Within hybrid DFT (HSE06), N on O's site next to Si on La's site in hexagonal La2O3 in P-3m1 (in its lowest form at each charge) (remark: not checked against measurements) is found to have a relaxation volume (charge +2, Fermi level at the valence band top) of -2.2 Å³, a relaxation volume (charge +2, Fermi level at the conduction band bottom) of -0.6 Å³, a slope of the formation energy with tensile biaxial strain in the (001) plane (charge +2, Fermi level at the valence band top) of 165 meV/%, a slope of the formation energy with tensile strain under uniaxial stress along [100] (charge +2, Fermi level at the valence band top, minimum over orientations) of -73 meV/% and a slope of the formation energy with tensile strain under uniaxial stress along [100] (charge +2, Fermi level at the valence band top, maximum over orientations) of 97 meV/%.
Ga on Hf's site next to Sc on Hf's site in HfZrO4 in Pc (polar orthorhombic phase, Hf and Zr in alternate (001) planes, charge -1, spin 1/2, about C1 symmetry, nucleus: O with 1 Sc at 2.05 Å, 1 Zr at 2.11 Å and 1 Hf at 2.17 Å, 2.69 Å from the atom with the most spin) was studied in hybrid DFT (HSE06) (remark: this charge is never the stable one), where its principal ¹⁷O hyperfine value (smallest in size) equals -2.09 MHz, its principal ¹⁷O hyperfine value (middle in size) equals -2.32 MHz, its principal ¹⁷O hyperfine value (largest in size) equals -34.0 MHz and its core-polarization part of the isotropic ¹⁷O hyperfine coupling equals 8.89 MHz.